HfO4Zr [Pc], interstitial hydrogen neighboring scandium replacing hafnium (H_i–Sc_Hf), polar orthorhombic phase, Hf and Zr in alternate (001) planes, charge +1, spin 1/2, about C1 symmetry, nucleus: Sc with 7 O at 2.05 to 2.32 Å and 1 H at 2.28 Å, part of the defect, 2.15 Å from the atom with the most spin | HSE06 | spin-up minus spin-down electron count in the atom's Voronoi cell: -0.011 electrons | s-projected spin magnetization within the atom's PAW sphere: -0.002 electrons | p contribution to the site's PAW-sphere spin magnetisation: -0.002 electrons | d contribution to the site's PAW-sphere spin magnetisation: -0.012 electrons
bimolecular gas-phase exchange InCl3 + SiF4 → InCl2F + SiClF3 | ωB97X-D3(BJ) | r(In–F) for the bond formed in the first product: 1.93 Å | Mayer bond order of the new In-F bond in the first product: 0.88 | first product's Hirshfeld charge on indium: 0.77 e | new Si–Cl bond length in the second product: 2.00 Å | Si–Cl Mayer bond order in the second product (new bond): 1.28 | q_Hirshfeld(Si) in product 2: 0.59 e
SiH3SiH2 adsorbed on Br-precovered Mo(321) with 6.3 Br atoms per nm², 1.11 nm² cell | r²SCAN+rVV10//rev-vdW-DF2 (remark: the same calculation in rev-vdW-DF2 missed its lab check on clean surfaces; the layer rearranges into a higher form than its reference, and a lower one may exist; an adsorbate has partly split; an adsorbed state may be short-lived) | ΔΔE_ads vs. clean surface (positive = weaker binding): 1.90 eV
monoclinic As2Se3 [P21/c], interstitial Li | HSE06 (remark: the carriers may be the host's own; a lower state may be missing; a further charge may be stable; this method missed its lab check) | only stable charge state: 1 e
GaF3(01-12) at its fivefold site, ligand transfer F* + Ga(NMe2)3 → NMe2* + GaF(NMe2)2, which hands NMe2 to a top Ga atom (originally bonded to 5 F), 2.01 nm² cell | rev-vdW-DF2//r²SCAN+rVV10 (remark: not checked against measurements; other bonds change too) | reaction energy from the separated reactants to the separated products: -0.50 eV | desorption energy of the volatile product: 1.85 eV
gas-phase ion-pair formation e⁻ + NbHEt4 → NbEt4⁺ (rearranged) + H⁻ + e⁻ | ωB97M-V//ωB97X-D3(BJ) (remark: not checked against measurements) | thermochemical reaction threshold ΔE(0 K): 7.32 eV
bare Ru(0001), ordered monolayer of the alcohol C10H5F17O (R-OH → RO* + ½ H2, R = 1H,1H,2H,2H-perfluorodecyl), 2.27 molecules per nm², 1 per cell | r²SCAN+rVV10 on rev-vdW-DF2 geometries (remark: not checked against measurements) | per-molecule reaction energy ΔEr (from the uncoated surface and gaseous reactant, ΔEr < 0 favorable): -1.56 eV | work function of the surface without the monolayer: 5.16 eV
otherwise clean InAs(001)-β2(2×4), reaction AsH3(g) + Cl* → AsH2* + HCl(g) (exchange with a surface group; the molecule's H atom bonds to the surface group's Cl atom, and the rest of the molecule stays on the surface) at a surface In atom at the trench's edge, a neighbouring As bears H, 2.96 nm² cell | r²SCAN+rVV10 (remark: not checked against measurements; the barrier may be largely the molecule's release from another site) | energy barrier measured from the adsorbed state: 1.41 eV | TS energy vs. separated reactants: 0.76 eV | reverse barrier from the adsorbed products: 0.79 eV
V_Ga near the interface of SiO2 on the polar faces of Al0.25Ga0.75N, 5.8 Å into the Al0.25Ga0.75N from interface 1, the metal face, (0001), of Al0.25Ga0.75N against SiO2, at a site bonded to 4 N, Fermi level at the VBM of Al0.25Ga0.75N, against α-Ga | HISS (remark: one site in one model; the defect moves or rebonds away from this site; a hybrid's energy for a metal is a doubtful reference; not checked against measurements) | E_f (q = +2): 5.99 eV
Ti5Si3 [P63/mcm], Br migration by the interstitial mechanism, at the highest saddle for diffusion in three dimensions, Br next to 2 Si and 6 Ti, host Si displaced off the lattice sites | r2SCAN | energy quantum of the softest of the three localised bromine vibrations with the host held fixed: 23 meV | second-lowest of the three local vibrational mode energies of Br (host atoms fixed): 27 meV | energy of the highest of the three local vibrational modes of Br in a frozen host lattice: 31 meV
amorphous mixed oxide of indium, gallium and zinc in the atomic proportions 2:1:2, O atom (bonded to 1 In, 1 Ga and 2 Zn; 2.85 Å from the defect) at an O vacancy with one H 3.5 Å away (charge -1; as H on metal; the missing O was bonded to 2 In and 1 Zn; the metals nearest to the vacant site are In at 1.6 Å, Zn at 1.7 Å, Zn at 1.8 Å, In at 3.6 Å and Zn at 4.0 Å) | r2SCAN (remark: such values missed their lab check; a learned potential made the glass; metals trap two of the electrons, and in HSE06 such forms are almost never as stable as charge +1) | ¹⁷O quadrupole coupling constant (C_Q): 1.70 MHz | η (EFG): 0.64
wurtzite ZnO [P63mc], Na on Zn's site next to S on O's site, charge +3, C1 but nearly Cs symmetry, local vibrational mode: the 4th highest of 6 found about its light atoms, mostly of atoms other than the defect's S, in a phonon gap | r2SCAN (remark: further local modes may be missing) | fraction of the mode's kinetic energy on a nearby O atom: 0.48 | fractional contribution to the mode's kinetic energy from the larger contributor of 2 oxygen atoms 1.63 Å from the defect's sulfur: 0.17 | kinetic energy distribution (KED) fraction for the more weakly contributing of 2 O atoms located 1.63 Å from the defect S: 0.14
single Nb-for-Si substitution 3.1 Å beneath the terminating Ni layer of δ-Ni2Si(100), axes b < a < c | r²SCAN+rVV10 on rescaled rev-vdW-DF2 geometries (remark: the same calculation in rev-vdW-DF2 missed its lab check on pure metals; the clean slab may be magnetic) | substitution energy of Nb for Si relative to bulk Nb and bulk Si: 1.92 eV
amorphous In-Ga-Zn oxide (In:Ga:Zn = 5:1:3), Zn atom (bonded to 4 O; 3.96 Å from the defect) at an O vacancy (charge 0; the missing O was bonded to 4 In; nearest metals In at 1.8 Å, In at 1.9 Å, In at 1.9 Å, In at 3.6 Å and In at 3.7 Å) | HSE06 on r²SCAN geometries (remark: such values missed their lab check; a learned potential made the glass) | ⁶⁷Zn quadrupolar coupling constant C_Q: 18.7 MHz
Pt/Al(100) (single adatom) | transition-state theory on RPBE with r²SCAN+rVV10's prefactor (remark: the same calculation in r2SCAN+rVV10 missed its lab check on barriers; the adatom is partly embedded, or the surface buckles under it) | hopping rate per path in the easiest direction at 25 °C: 2.8e-21 s⁻¹ | hopping rate per path in the easiest direction at 100 °C: 1.3e-14 s⁻¹ | hopping rate per path in the easiest direction at 250 °C: 5e-07 s⁻¹ | hopping rate per path in the easiest direction at 400 °C: 0.0081 s⁻¹
a-InGaO (In:Ga = 1:1), O atom (bonded to 1 In and 2 Ga; 3.46 Å from the defect) at interstitial H (charge -1; as a hydroxyl; nearest metals Ga at 2.3 Å, In at 2.6 Å, In at 2.7 Å, Ga at 2.7 Å and Ga at 2.7 Å) | r2SCAN (remark: such values missed their lab check; a learned potential made the glass; metals trap two of the electrons, and in HSE06 such forms are almost never as stable as charge +1; includes a lasting rearrangement of the glass) | ¹⁷O quadrupole coupling constant (C_Q): 5.20 MHz | η (EFG): 0.68
(111) face of bare rhodium, ordered monolayer of the amine C12H27N (R-NH2 → RNH2*, R = dodecyl), 4.6 molecules per nm², 2 per cell | rev-vdW-DF2 | number of tail bonds in the gauche conformation: 0 per cell | average number of bonds to the surface: 1 per molecule | mean molecule–substrate nitrogen–rhodium bond distance: 2.16 Å
reaction AlH(CH3)2* → AlH(CH3)* + CH3* on Al-terminated RuAl(100) precovered with 3.1 (Cp) per nm², 1.61 nm² cell | harmonic transition-state theory on r²SCAN+rVV10//rev-vdW-DF2 (remark: the same calculation in rev-vdW-DF2 missed its lab check on clean surfaces' barriers; any barrier to entering the layer is left out; no saddle, and the path may rise further) | log10(reaction probability per collision from the gas) at 300 °C, site blocking by the layer ignored: -2.3
α-cristobalite SiO2(101) with 4.9 single silanols per nm², gain peak (mostly the O-H stretch of hydrogen-bonded OH bonded to Si; the higher in wavenumber of 2 such) in the infrared difference spectrum (after less before, reacting groups only, field normal to the surface, 20 cm-1 line width) of the step O-HfCl3* + HCOOH → O-HfCl2(O2CH)* + HCl (earlier: HfCl4 binds at O-H and loses Cl as HCl), 1.6 nm² cell | r²SCAN+rVV10 (remark: such values missed their lab check in r2SCAN+rVV10; the product may have lower forms) | harmonic vibrational wavenumber ν̃: 3693 1/cm
clean rutile SnO2(110) surface after O → 2 Br exchange at 7.0 O sites per nm², 1.29 nm² cell | RPBE//r²SCAN+rVV10 (remark: a rebuilt layer, which a real surface needn't reach; sensitive to the slab's thickness) | modification-induced vacuum level shift, measured against the potential deep inside the slab: -0.02 eV
hexagonal La2O3 [P-3m1], carbon replacing lanthanum (C_La), net spin 1 μB at charge 0 and 0 μB at charge -1, in a metastable form at charge 0 | r2SCAN (remark: it has rearranged away from the named sites; one charge is never the lowest (negative U); this method missed its lab check) | acceptor ionization energy (0/-1): 1.96 eV | acceptor level (0/-1) below Ec: 2.27 eV
wurtzite AlN, zinc replacing aluminum neighboring germanium replacing aluminum (Zn_Al–Ge_Al), charge 0, atom: Ge with 4 N at 1.83 to 1.89 Å, part of the defect | PBEsol ΔSCF on r²SCAN geometries (remark: such values missed their lab check) | Ge 2p BE shift referenced to the germanium-on-aluminum defect with charge +1: -0.61 eV
clean (100) facet of the cubic polymorph of TaN (distorted structure), surface N atom (bonded to 2 Ta, and to Si of the adsorbate; 0.9 Å above the adsorbate-free surface's top heavy atom) beside reacted SiH3 (split into SiH (on N and Ta) and 2 × H (on Ta)), coverage 0.65 per nm² | PBEsol ΔSCF on r²SCAN+rVV10 geometries (remark: its lab check passed, but had no case like this; the thin slab distorts; the surface is metastable, as it has a lower form; the slab is probably too thin, so it may be 0.4 eV off; other products may be lower) | N 1s core-level binding energy relative to EF (calibrated against one experimental peak): 396.70 eV | EB(N 1s) − EB(substrate N 1s): -1.93 eV
Ni(tmeda)Cl2 + NH2 → Ni(CH3N(CH2)CH2CH2N(CH3)CH3)Cl2 + NH3 in the gas phase, tmeda: tetramethylethylenediamine | r²SCAN-D4//ωB97X-D3(BJ) (ωB97X-V for some structures) (remark: the same calculation in ωB97M-V missed its lab check on activation energies; spin-contaminated) | activation enthalpy at 298 K relative to the separated reactants on the doublet surface: -9.3 kJ/mol
cubic AsGa [F-43m], Ga-site Sn at the 30° As-core Shockley partial, Burgers vector 1/6⟨112⟩, line along ⟨110⟩, glide plane (111), core structure: glide set, with its core atoms paired along the line, one defect per 16.0 Å of line | r2SCAN (remark: this method missed its lab check in Si; the core shifts or is rebuilt, so it depends on the defects' spacing; includes the potential of a charged line, which depends on the cell) | defect–dislocation binding energy at midgap EF, q = -1 at the core and q = +1 in the bulk, positive for attraction: 0.14 eV | defect–dislocation interaction energy at defect charge q = +1, with attraction counted as positive: -0.01 eV
amorphous mixed oxide of indium, gallium and zinc in the atomic proportions 1:4:1, O atom (bonded to 2 Ga and 1 Zn; 3.42 Å from the defect) at an O vacancy (charge +2; the missing O was bonded to 1 In, 2 Ga and 1 Zn; nearest metals Ga at 1.9 Å, Zn at 2.2 Å, In at 2.3 Å, Ga at 2.4 Å and Ga at 3.5 Å) | HSE06 on r²SCAN geometries (remark: such values missed their lab check; a learned potential made the glass; includes a lasting rearrangement of the glass) | ¹⁷O quadrupole coupling constant (C_Q): 3.98 MHz
the reaction Ni(Me-amd)2(g) + 7 CH3CH2OH(g) → Ni(s) + 7 CH2CHOH(g) + 2 N2(g) + 8 CH4(g), Me-amd: N,N'-dimethylacetamidinate | RPBE//rev-vdW-DF2 (remark: this method missed its lab check, putting depositions too far uphill) | reaction energy without zero-point or thermal corrections: -0.27 eV | reaction free energy at 200 °C with each gas at 1 bar: -7.24 eV | reaction free energy at 300 °C with each gas at 1 bar: -8.49 eV | reaction free energy at 400 °C with each gas at 1 bar: -9.73 eV
fluorinated monoclinic HfO2(001), with 7.6 bridging F per nm², then modified (added HF: 0.9 per nm²), recoil ejection of HfF from the surface, kick along the outward normal to the group HfF as a whole, which has 4 Hf-O and 2 Hf-F bonds to the surface and whose Hf lies 1.74 Å below the highest atom, 1.06 nm² cell at 0 K | r2SCAN | mean Hf-O bond length between it and the substrate before the kick: 2.17 Å | mean Hf-F bond length between it and the substrate before the kick: 2.09 Å | Hf–F distance inside the group before the recoil kick: 1.92 Å | net Bader charge on the group before the kick: 2.03 e | pre-recoil Bader charge QB of the Hf that receives the kick: 2.72 e | average Bader charge on the bonded F neighbours prior to recoil: -0.73 e
gaseous Hf(NHMe)(NMe2)3, name: tris(dimethylamido)(methylamido)hafnium | binary-encounter-Bethe (BEB) theory on Hartree-Fock orbitals with an ωB97M-V threshold (remark: not checked against measurements) | electron-impact total ionization cross section (TICS) at 50 eV: 30.6 Å² | electron-impact total ionization cross section (TICS) at 70 eV: 32.7 Å² | electron-impact total ionization cross section (TICS) at 100 eV: 32.0 Å² | electron-impact total ionization cross section (TICS) at 200 eV: 25.6 Å² | electron-impact total ionization cross section (TICS) at 500 eV: 15.1 Å² | electron-impact total ionization cross section (TICS) at 1000 eV: 9.14 Å²
tetragonal O3SrTi [I4/mcm], palladium replacing titanium (Pd_Ti), charge -1, spin 1/2, about C1 symmetry, nucleus: Ti with 6 O at 1.80 to 2.06 Å, 3.91 Å from the atom with the most spin | DD-PBE0 on HSE06 geometries (remark: some of the distortion may be the host's own) | spin-up minus spin-down electron count in the atom's Voronoi cell: 0.032 electrons
bimolecular gas-phase exchange NbH3Cl2 + AlH3 → NbH4Cl + AlH2Cl | ωB97X-D3(BJ) | length of the reacting Nb–Cl bond in the first reactant: 2.26 Å | Mayer's bond order for the reacting niobium-chlorine bond in the first-listed reactant: 1.11 | net charge on the Nb atom in reactant 1 by Hirshfeld partitioning: 0.62 e | separation between the Al and H atoms of the second reactant's reacting bond: 1.59 Å | Mayer bond order of the reacting Al-H bond in the second reactant: 0.95 | Hirshfeld charge of the aluminum atom in the second reactant: 0.49 e
a-InZnO (In:Zn = 1:2), H atom (of a hydroxyl; nearest O at 1.025 and 1.52 Å; its O has Zn at 1.99 Å (which has 3 O), In at 2.17 Å (6 O), In at 2.30 Å (6 O)) at interstitial H (charge -1; as a hydroxyl; nearest metals Zn at 2.3 Å, Zn at 2.5 Å, In at 2.6 Å, In at 2.6 Å and In at 2.8 Å) | LAK on r²SCAN geometries (remark: such values missed their lab check, which had only other elements; a learned potential made the glass; it may ionize in a larger cell; metals trap two of the electrons, and in HSE06 such forms are almost never as stable as charge +1; includes a lasting rearrangement of the glass) | ²H QCC (C_Q): 0.134 MHz | η (EFG): 0.02